First-principles data

Calculations on Li4NaCs2SbTe2 in No. 129 with HSE06+D3 yield a formation energy of -1.04 eV per atom.

With DFT (LDA), we obtain for the (001) face of Zn3Be12Cu8Zr2Sc4 in No. 139 a surface energy of 2.02 J/m².